First-principles data

Crystal  System  Functional  Remark  Minimum interatomic distance to Co [Å]
one additional Co atom in a low-density amorphous SiO₂ network  q = +1, average of the lowest-energy sites of the cells  r2SCAN meta-GGA  this method missed its lab check; the glass is a bond-switching model  2.04